DFT results

r2SCAN predicts that the (101) surface of CrO(PO4) [Pnma] has a surface energy of 0.6 J/m². r2SCAN+rVV10 predicts that the (100) surface of Y3CTe [Pm-3m] has a surface energy of 0.8 J/m². r2SCAN predicts that a (011) slab of Ba2 In2 Pd3 Pt1 Tl2 [Pm] has a surface energy of 0.8 J/m². r2SCAN+rVV10 gives a (120) slab of Li3 Sb1 Se4 [Pmn2_1] a surface energy of 0.3 J/m². r2SCAN predicts that a (130) slab of orthorhombic Mn2B has a surface energy of 2.6 J/m². r2SCAN gives a (210) slab of Bi1 P7 [P2_13] (remark: perhaps lowered by a distortion) a surface energy of 0.2 J/m². r2SCAN predicts that a (111) slab of Al1 O1 Sn1 Ti6 [Pmn2_1] has a surface energy of 1.9 J/m². r2SCAN predicts that a (111) slab of Al1 Ge1 Hf1 Zn1 [Pmmm] has a surface energy of 0.8 J/m². r2SCAN gives a (100) slab of Hf2 Mo2 O12 Si1 [Pbcn] a surface energy of 0.5 J/m². r2SCAN gives the (021) surface of HfTcSi2 [Pbam] a surface energy of 2.1 J/m². r2SCAN gives a (11-20) slab of Al6 Ni3 Ru2 [P-3m1] (spin-unpolarized) a surface energy of 2.1 J/m². r2SCAN gives a (110) slab of Cu1 Nb1 O3 [C2/m] a surface energy of 0.6 J/m². r2SCAN gives a (21-30) slab of 4H-GaSb a surface energy of 0.6 J/m². r2SCAN gives the (010) surface of Ge3SiO8 [P21/c] a surface energy of 1.2 J/m². r2SCAN predicts that a (20-25) slab of Ca3 O1 Sn1 [R-3m] has a surface energy of 1.0 J/m². r2SCAN gives a (0001) slab of Co3 Ge1 Si2 [P6/mmm] (spin-unpolarized) a surface energy of 2.0 J/m². PBEsol predicts that a (10-2) slab of Co1 Ni1 Si2 [P2_1] (spin-unpolarized) has a surface energy of 1.7 J/m². r2SCAN gives the (221) surface of Nb3Al2C [P4132] a surface energy of 2.4 J/m². r2SCAN predicts that a (1-10) slab of Cd8 Mg8 N1 P31 Sn16 [P1] has a surface energy of 0.8 J/m². r2SCAN predicts that a (111) slab of Lu1 Ni1 [Cmcm] (spin-unpolarized) has a surface energy of 1.4 J/m². r2SCAN+rVV10 predicts that the (110) surface of NaBeAlTe3 [Cc] has a surface energy of 0.4 J/m². r2SCAN gives a (001) slab of B2 Ba1 C2 [P4/mbm] a surface energy of 0.9 J/m². r2SCAN predicts that a (10-4) slab of As6 Be1 Si3 Zn2 [C2] has a surface energy of 0.9 J/m². r2SCAN predicts that a (211) slab of Au2 O4 Pb1 [I4_1/a] (remark: may be polar) has a surface energy of 1.0 J/m².